Crystal & Space group & Functional & Electronic DOS at the Fermi energy [per eV per atom] \\
\hline
Cu$_3$Zn$_{13}$ & Amm2 & DFT (r2SCAN) & 0.19 \\